Simulation summary

Calculations on MgZn2O3 in P-3m1 with r²SCAN yield a hole effective mass m_h* in the (001) plane of 1.6 m0 and an effective mass of holes in the c direction of 3.9 m0.

Calculations on Cs2LiSbBr6 in Fm-3m with r2SCAN+rVV10 yield an average volume per atom of 33 Å3/atom.

Calculations on Cs2LiRhCl6 in P-3m1 with r2SCAN + SOC yield a VB spin splitting of 0.00 meV, an α (VB spin splitting) of 0.00 eV Å, a conduction-band spin splitting of 0.00 meV and a spin-splitting coefficient α_CB of 0.00 eV Å.

Calculations on NiPtCuZn in F-43m with r²SCAN yield an ε_2 at 0.5 eV excluding the intraband (Drude) term of 27, an ε_2 at 0.75 eV excluding the intraband (Drude) term of 42, an ε_2 at 1 eV excluding the intraband (Drude) term of 37, an ε_2 at 1.25 eV excluding the intraband (Drude) term of 31, an ε_2 at 1.5 eV excluding the intraband (Drude) term of 26 and an ε_2 at 2 eV excluding the intraband (Drude) term of 22.